Simulation summary

Formula & Symmetry & Functional & Remark & Mixing enthalpy (reference states: Ag and Fe, both in space group Fm-3m) [meV/atom] \\
\hline
Fe₃Ag & Pm-3m & r²SCAN & doubtful: it includes the strain energy of another functional's geometry & -227.3 \\